Simulation summary

Crystal	Case	Theory	Remark	Vacuum-referenced LUMO level of the slab after the step and desorption of any gaseous product [eV]
Si(001) 2x1 (rest of the surface covered with H)	reaction CH2CH(CH3)2* → H* + CH2C(CH3)2(g) (β-hydride elimination; the group's β H atom goes to the Si atom that bore the alkyl) at the two atoms of one dimer (Si-CH2CH(CH3)2 and Si-H), 2.36 nm² supercell	r²SCAN+rVV10	its k-points omit Γ, so the gap may be too wide	-3.40